At the r2SCAN level, ZrGa [Cmcm] (remark: metallic, and in good metals electrons carry most of the heat) shows a Pugh's ductility index (B/G) of 1.56, a longitudinal wave speed c$_L$ of 5.72 km/s, a transverse sound velocity of 3.36 km/s, a mean sound speed of 3.73 km/s, a Θ$_D$ of 414 K and a minimum phonon thermal conductivity of 0.96 W/mK.

At the r2SCAN+rVV10 shifted to the HSE06 gap level, C$_5$H$_6$N$_4$ [P$\bar{1}$] shows a direct absorption onset at α = 1 μm⁻¹ of 4.11 eV, a computed offset of the absorption onset above the band gap of 0.11 eV, a direct absorption onset at α = 10 μm⁻¹ of 4.21 eV, an α at 589 nm (direct transitions only) of 0.00 per μm and an ideal PCE at 0.5 μm absorber thickness (direct transitions only) of 0.0 %.

At the r2SCAN level, Lu3TaO7 [Cmcm] shows a cell volume per atom of 12.5 A^3/atom.

According to r2SCAN, ScZrIr2Ga4 [Amm2] (remark: metallic, and in good metals electrons carry most of the heat) has a Pugh's ductility index (B/G) of 2.90, a longitudinal wave speed c$_L$ of 4.60 km/s, a transverse sound velocity of 2.24 km/s, a mean sound speed of 2.51 km/s, a Θ$_D$ of 293 K and a minimum phonon thermal conductivity of 0.77 W/mK.

At the r2SCAN level, SrMg2Ag3 [Cmcm] shows a principal component of the electric field gradient at the strontium site of -2.64 ×10²¹ V/m², an asymmetry parameter of the electric field gradient at Sr of 0.89, a magnitude of the Sr quadrupole coupling constant of 19.5 MHz, a position of the highest-frequency peak in the strontium NQR spectrum of 3.03 MHz, a principal component of the electric field gradient at the magnesium site of 0.71 ×10²¹ V/m² and an asymmetry parameter of the electric field gradient at Mg of 0.37.

At the r2SCAN level, Y$_2$Ir$_4$GeSi$_3$ [P$\bar{4}$m2] shows a DOS at E$_F$ with SOC of 0.45 per eV per atom.

According to r2SCAN shifted to the HSE06 gap, K$_4$OsO$_6$ [R$\bar{3}$c] has a n$_∞$ of 2.08, an ε$_∞$ of 4.31, a RI at 589 nm of 2.27, a long-wavelength birefringence of 0.012, a birefringence value (Δn) at λ = 589 nm of 0.005 and a V$_d$ of 6.1.

At the r2SCAN level, Rh$_4$Ir$_3$Cu [C2/m] shows a minimum Rh–Cu interatomic distance of 2.64 Å and an Ir–Ir nearest-neighbor distance of 2.66 Å.